First-principles data

* Ir(111) (clean surface), reaction MoO2Cl2 → MoO2Cl* + Cl* at a full inhibitor layer of (dimethylamino)trimethylsilane (bound by SiMe3(NMe2) → SiC5H14N* + ½ H2; 1.9 per nm²), 1.59 nm² cell, gas at 10 Pa: transition-state theory on rev-vdW-DF2//r2SCAN+rVV10 (remark: not checked against measurements; from a constrained structure, not a true saddle; the inhibitors move aside, over an unknown barrier; the top may be a constrained point on the way into the layer; with estimated vibrations) activation energy of the reaction from the adsorbed state, from the local Arrhenius slope at 400 °C 0.66 eV, base-10 logarithm of the unimolecular rate constant from the adsorbed state in s⁻¹ at 400 °C 8.7, log10(k_−1/s⁻¹) for the reverse step at 400 °C 4.8, log10 of the site-normalized forward reaction rate in s⁻¹ at 400 °C, treating the reaction as irreversible -1.2
* W(110) (clean surface), reaction Hf(OiPr)4 → Hf(OiPr)3* + OiPr* (Hf(OiPr)4 = tetraisopropoxohafnium) at a full inhibitor layer of aniline (bound by aniline → C6H6N* + ½ H2; 2.7 per nm²), 1.48 nm² cell: r2SCAN+rVV10 reacting Hf···O separation at the transition state 2.93 Å, reacting Hf···W separation at the transition state 4.21 Å, reacting O···W separation at the transition state 2.66 Å
* bare Cu(110), reaction MoO2Cl2 → MoO2Cl* + Cl*, 1.08 nm² cell: optB88-vdW//r2SCAN+rVV10 (remark: not checked against measurements; a structure isn't fully relaxed) annealed-surface reaction energy, separated reactants to adsorbed products -2.19 eV
* Ru(0001) (clean surface), reaction TiBr4 → TiBr3* + Br* at a full inhibitor layer of (dimethylamino)trimethylsilane (bound by SiMe3(NMe2) → SiC5H14N* + ½ H2; 1.9 per nm²), less one molecule per cell,, 1.57 nm² cell, gas at 10 Pa: transition-state theory on r2SCAN+rVV10 (remark: not checked against measurements; an unconfirmed saddle; other bonds change too; the inhibitors move aside, over an unknown barrier; the product can fall back, so it assumes a further step that takes 1 s; with estimated vibrations) log10 of the site-normalized net reaction rate in s⁻¹ at 250 °C, with competing channels neglected -2.8, log10 of the site-normalized net reaction rate in s⁻¹ at 400 °C, with competing channels neglected -2.1, log10 of the site-normalized net reaction rate in s⁻¹ at 550 °C, with competing channels neglected -1.6
* hydroxylated rutile SnO2(110), with 4.7 terminal OH and 4.7 bridging OH per nm², reaction Ru(tmm)(CO)3 → Ru(tmm)(CO)2* + CO (Ru(tmm)(CO)3 = tricarbonyl(trimethylenemethane)ruthenium), 1.29 nm² cell: HSE06-D3(BJ)//r2SCAN+rVV10 (remark: not checked against measurements; sensitive to the slab's thickness) reaction energy before product desorption, relative to the separated reactants 0.46 eV, reaction energy between isolated reactants and isolated products 0.69 eV, ΔE_des (gaseous product) 0.23 eV
* hydroxylated monoclinic HfO2(-111), with 2.3 terminal OH and 2.3 bridging OH per nm², reaction O-H* + MoO2Cl2 → O-MoO2Cl* + HCl at a full inhibitor layer of (dimethylamino)trimethylsilane (bound by SiMe3(NMe2) + H* → SiC3H9* + C2H7N; 3.1 per nm²), 1.31 nm² cell, gas at 10 Pa: transition-state theory on r2SCAN+rVV10 (remark: not checked against measurements; from a constrained structure, not a true saddle; the products lie above the transition state; with estimated vibrations) log₁₀ of the Arrhenius prefactor for the surface reaction starting from the adsorbed state, in s⁻¹, at 400 °C 12.4, base-10 logarithm of the unimolecular rate constant from the adsorbed state in s⁻¹ at 400 °C 3.7
* bare Mo(110) versus α-cristobalite SiO2(101) with 4.9 NH2 per nm², initial uptake of Mo(CO)6 with no inhibitor, precursor at 10 Pa: transition-state theory on rev-vdW-DF2//r2SCAN+rVV10 (no better than guessing on published processes) (remark: this method missed its lab check on sticking probabilities; first steps on ideal surfaces, not a film's selectivity; the slab has a lower form; this approach missed its lab check on selectivity; uptake on Mo(110) may be too high) log10 of the uptake rate on Mo(110) over that on aminated cristobalite (150 °C) 13.5, log10 of the uptake rate on Mo(110) over that on aminated cristobalite (250 °C) 11.7, log10 of the uptake rate on Mo(110) over that on aminated cristobalite (350 °C) 10.4
* pristine (100) surface of TiN, bis(ethylcyclopentadienyl)ruthenium adsorbed on a full inhibitor layer of (dimethylamino)dimethyl(octyl)silane (bound by SiMe2(nOct)(NMe2) → SiC12H28N* + ½ H2; 1.1 per nm²), less one molecule per cell,, 1.78 nm² cell: optB88-vdW//r2SCAN+rVV10 (remark: not checked against measurements; its electronic state is in doubt) molecular adsorption energy, E(surface + molecule) − E(surface) − E(molecule) -1.41 eV
* amorphous MoO3 with 4.1 × 10¹⁴ OH/cm² (model of Mo native oxide), reaction Ru(tmm)(CO)3 → Ru(tmm)(CO)2* + CO (Ru(tmm)(CO)3 = tricarbonyl(trimethylenemethane)ruthenium), 1.46 nm² cell: HSE06-D3(BJ)//r2SCAN+rVV10 (remark: r2SCAN+rVV10 missed its lab check on barriers; an approximate top, which may be no true saddle; its electronic state is in doubt; one patch of a glass that a learned potential made) surface reaction barrier starting from the adsorbed state 1.75 eV, saddle-point energy relative to the isolated reactants 1.03 eV
* (2×1)-reconstructed Si(100) with each dimer capped by one OH and one H (OH groups all on the same side of the row), tricarbonyl(2,3-dimethylbutadiene)ruthenium adsorbed, 1.18 nm² cell: rev-vdW-DF2//r2SCAN+rVV10 (remark: not checked against measurements) molecular adsorption energy, E(surface + molecule) − E(surface) − E(molecule) -0.63 eV
* Mo(110) (clean surface), MoO2Cl2 adsorbed on a full inhibitor layer of hexanethiol (bound by HexSH → C6H13S* + ½ H2; 5.9 per nm²), less one molecule per cell,, 1.54 nm² cell: transition-state theory on rev-vdW-DF2//r2SCAN+rVV10 (remark: not checked against measurements; it binds more strongly between the inhibitors; the adsorbed precursor is ionized, so this holds only at about one per cell; the reference layer relaxed to a lower form; with estimated vibrations) activation energy of non-dissociative desorption at 400 °C (Arrhenius) 0.57 eV, log10 of the first-order rate constant for molecular desorption in s⁻¹ at 250 °C 11.0, log10 of the first-order rate constant for molecular desorption in s⁻¹ at 400 °C 12.2, log10 of the first-order rate constant for molecular desorption in s⁻¹ at 550 °C 13.0
* Co(0001) (clean surface), reaction C2H5O* → C2H4O + H* at a full inhibitor layer of ethanol (bound by EtOH → C2H5O* + ½ H2; 5.4 per nm²), 1.47 nm² cell: r2SCAN+rVV10 C–H separation at the saddle point for the bond that breaks 1.63 Å, smallest of the 3 scissile oxygen–cobalt bond distances at the transition state 2.02 Å, longest oxygen–cobalt distance in the transition state among the 3 such bonds broken in the reaction 2.11 Å, lower limit of the transition-state imaginary frequency 881 cm^-1, ΔE_ZPE‡ -0.19 eV
* amorphous InGaZnO4 with 6.9 OH/nm², RuO4 adsorbed, 1.16 nm² cell, gas at 10 Pa: transition-state theory on optB88-vdW//r2SCAN+rVV10 (remark: not checked against measurements; one patch of a glass that a learned potential made; the slab has a lower form) log₁₀ of the equilibrium fractional surface coverage of the undissociated molecule at 250 °C, reactions excluded -5.7
* amorphous SiO2 with a methylated surface, used as a model of SiOCH, having 2.8 Si-CH3 and 1.4 OH per square nanometer, bis(1-dimethylamino-2-propoxo)copper adsorbed on a full inhibitor layer of (dimethylamino)trimethylsilane (bound by SiMe3(NMe2) + H* → SiC3H9* + C2H7N; 0.7 per nm²), 1.45 nm² cell, gas at 10 Pa: transition-state theory on rev-vdW-DF2//r2SCAN+rVV10 (remark: not checked against measurements; one patch of a glass that a learned potential made; the slab may have a lower form; with estimated vibrations) log₁₀ of the equilibrium fractional surface coverage of the undissociated molecule at 250 °C, reactions excluded -8.4
* OH-terminated disordered RuO2 layer on Ru(0001) at 3.8 OH/nm², modelling native ruthenium oxide, reaction Ru(chd)(CO)3 → RuC9H8O3* (in which its C bonds to the surface's O; Ru(chd)(CO)3 = tricarbonyl(1,3-cyclohexadiene)ruthenium), 1.57 nm² cell: r2SCAN+rVV10 (remark: one patch of a glass that a learned potential made) length of the C-O bond created by the reaction, measured in the product 1.41 Å
* a-Al2O3 (7.2 OH/nm²) bearing O-MoOF3* from O-H* + MoOF4 → O-MoOF3* + HF, reaction MoOF3* + H2 → MoHF3(OH)*, 1.11 nm² cell: r2SCAN+rVV10 (remark: one patch of a glass that a learned potential made; the slab has a lower form) Bader charge of the reacting Mo atom at the transition state 2.85 e, Bader charge of the reacting O atom at the transition state -0.92 e